Calculated properties

[PBEsol] T1-phase NbNaO3 (Cmcm, orthorhombic) (remark: doubtful): hole mass (harmonic mean over directions) = 1.756 m_e
[r²SCAN] HfTi2S6 (C2/m): calculated band gap = 0.37 eV